Computed values

[HSE06] (103)-oriented Cu₂BeGeTe₄ surface (space group I4̄), outermost layer Te, subsurface Cu, Te and Ge, from the bulk band edges: E_vac − E_VBM = 5.32 eV
[r2SCAN+rVV10 with HSE06 band edges] CuGaTeSe (space group Cc), antisite Se on the Te sublattice, growth conditions giving the lowest defect formation energy: formation energy at the VBM for charge state 0 = 0.07 eV, formation energy at the VBM for charge state -2 = 3.60 eV
[r2SCAN] (112̄0)-oriented Ba₃LaInO₆ surface (space group R3̄c), outermost layer 2 Ba, subsurface 2 O: surface formation energy = 0.73 J/m^2
[r2SCAN with HSE06 band edges] pyrochlore Sc2Si2O7 (space group Fd-3m), N on O's site, site 8a at 0.12 0.12 0.12, in the growth that favours it most: formation energy with the Fermi level at midgap = 1.44 eV
[PBE0] wurtzite zinc monoxide (space group P6₃mc), pair made of N on the O site and N on the O site (remark: the host may rearrange around N_O–N_O(+3)): trap level E_t − E_v (3+/2+) = 1.17 eV
[r2SCAN] (101)-oriented PrRh₂Ge₂ surface (space group I4/mmm), outermost layer a half-occupied layer of Pr, subsurface Rh: vertical relaxation of surface praseodymium (negative towards the centre of the slab) = -0.23 Å
[r2SCAN] Cu3AsSe4 (space group I-42m), neutral Se vacancy, Se-rich: formation energy = 1.08 eV
[r2SCAN+U] (010)-oriented BaFeF₄ surface (space group Cmc2₁), outermost layer F, subsurface F and Ba: local moment on the iron atoms nearest the surface = 3.40 μB